Simulation summary

Crystal  Case  Functional  Remark  Result
OH-terminated α-cristobalite SiO2(101) bearing 4.9 single Si–OH groups per square nanometer  B atom (in B2H5; bonded to 3 H and B, and to O of the surface) of the adsorbed product of the step O-H* + B2H6 → O-B2H5* + H2, 0.61 nm⁻² coverage  HSE06 ΔSCF on r2SCAN+rVV10 geometries  not checked against measurements; the product may have lower forms  ΔEB(B 1s) relative to B coordinated by 4 H and one B in B2H6 gas 0.91 eV
zinc-blende boron nitride  Si–vacancy complex (SiB–VN), charge -2, atom: B with 3 N at 1.57 to 1.62 Å and 1 Si at 1.94 Å, 1.9 Å from the defect  r2SCAN ΔSCF  such values missed their lab check, which had only other elements  ΔEB(B 1s) relative to the perfect crystal -3.76 eV; initial-state contribution to the B 1s core-level shift relative to the perfect crystal -3.30 eV; final-state relaxation contribution to the B 1s BE shift from the perfect-lattice value -0.46 eV